Simulation summary

r²SCAN predicts that Al₂CoMo₃Ti₂ in C2/m has a density of 6.89 g/cm³, a cohesive energy of 4.90 eV/atom and a states at Fermi level of 0.641 per eV per atom.
r²SCAN gives Zr₈In₂N₉ in P-6m2 a density of 6.89 g/cm³, an energy above competing phases of 126 meV/atom, a cohesive energy of 6.49 eV/atom and a states at Fermi level of 0.17 per eV per atom.
r²SCAN+rVV10 predicts that CdCoS2 in R-3m has a density of 5.63 g/cm³, an energy above competing phases of 158 meV/atom and a cohesive energy of 3.60 eV/atom.
r²SCAN gives Mo4SiB2 in Cmmm a density of 8.53 g/cm³, an energy above competing phases of 126 meV/atom, a cohesive energy of 5.99 eV/atom and a states at Fermi level of 0.55 per eV per atom.
HSEsol predicts that BeMg₂₀Se₂₀S in P1 has a density of 3.31 g/cm³ and an energy above competing phases of 43 meV/atom.
r²SCAN+rVV10 gives Bi₁₁GdGe₁₂Te₃₆ in C2 a density of 6.42 g/cm³, an energy above competing phases of 3 meV/atom and a cohesive energy of 3.10 eV/atom.
r²SCAN predicts that SrNbO3F in Pna21 has a density of 4.92 g/cm³ and a cohesive energy of 6.21 eV/atom.
r²SCAN gives RbYC₂N₄ in Pbcn a density of 3.12 g/cm³ and a cohesive energy of 5.78 eV/atom.
r²SCAN predicts that Ru3IrTe8 in Pnma has a density of 8.95 g/cm³, an energy above competing phases of 7 meV/atom, a cohesive energy of 4.06 eV/atom and a states at Fermi level of 0.09 per eV per atom.
r²SCAN predicts that Ga₁₇Os₆Lu₆ in Fm-3m has a density of 11.10 g/cm³, a cohesive energy of 4.72 eV/atom and a states at Fermi level of 0.452 per eV per atom.
r²SCAN predicts that AgPd7O12 in P2/m has a density of 7.58 g/cm³, an energy above competing phases of 19 meV/atom, a cohesive energy of 3.76 eV/atom and a states at Fermi level of 0.27 per eV per atom.
r²SCAN+U gives Sr7PbCu16O24 in Pmmm a density of 5.78 g/cm³ and an energy above competing phases of 23 meV/atom.
r²SCAN gives half-Heusler RuZrTe a density of 8.53 g/cm³, an energy above competing phases of -53 meV/atom and a cohesive energy of 5.58 eV/atom.
r²SCAN+rVV10 gives Sn₃Zn₂CdN₆ in I-4 a density of 6.74 g/cm³, an energy above competing phases of 48 meV/atom and a cohesive energy of 3.72 eV/atom.
r²SCAN+rVV10 predicts that GdBi18Sb5Se36 in Pm has a density of 6.98 g/cm³, an energy above competing phases of 24 meV/atom and a cohesive energy of 3.14 eV/atom.
r²SCAN+rVV10 gives Al₂Hg₃Mg₈Se₁₂S₂ in P-4m2 a density of 4.43 g/cm³, an energy above competing phases of 100 meV/atom and a cohesive energy of 3.38 eV/atom.
r²SCAN+rVV10 gives Mg₉Sb₂AsN₃ in P4/mmm a density of 4.06 g/cm³, an energy above competing phases of 4 meV/atom and a cohesive energy of 3.45 eV/atom.
r²SCAN+rVV10 predicts that Sn₂Zn₂SbP₃ in C2 has a density of 4.98 g/cm³, an energy above competing phases of 32 meV/atom and a cohesive energy of 3.14 eV/atom.
r²SCAN gives MoTaSe₂S₂ in P2/c a density of 6.54 g/cm³, an energy above competing phases of 23 meV/atom, a cohesive energy of 5.04 eV/atom and a states at Fermi level of 0.36 per eV per atom.
r²SCAN gives CaNi7Pt56 in Fm-3m a density of 19.66 g/cm³, an energy above competing phases of 19 meV/atom, a cohesive energy of 5.60 eV/atom and a states at Fermi level of 1.23 per eV per atom.
r²SCAN predicts that Nd₂Sr₂O₅ in R-3m has a density of 6.11 g/cm³ and an energy above competing phases of 17 meV/atom.
r²SCAN gives KZr2O2N in R-3m a density of 5.51 g/cm³, an energy above competing phases of 112 meV/atom, a cohesive energy of 6.19 eV/atom and a states at Fermi level of 0.33 per eV per atom.
r²SCAN+D4 predicts that B₂TeO₆ in P2₁/c has a density of 4.25 g/cm³ and an energy above competing phases of 22 meV/atom.
r²SCAN+U predicts that CuBe4O5 in P42/mmc has a density of 3.94 g/cm³ and an energy above competing phases of 23 meV/atom.